Calculated properties

We ran HSE06-D3(BJ)//r2SCAN+rVV10 with a ωB97M-V cluster correction on the etch step (*O)3Si(OCH3) + HF(g) + H2O(g) → (*O)3SiF + CH3OH(g) + H2O(g) (HF replacing OCH3, with H2O as the proton's relay) on (101) α-cristobalite SiO2 bearing 4.9 OCH3 groups per nm² (in-plane cell area of 1.63 nm²) (remark: r2SCAN+rVV10 missed its lab check on barriers) and found that its E_act (adsorbed reactants → TS) is 1.00 eV, its ΔE‡ measured from the separated reactants is -0.05 eV, its activation energy of the reverse reaction starting from the adsorbed products is 0.24 eV and its overall E_a (max. rise from any state to a later one, incl. desorption) is 1.00 eV.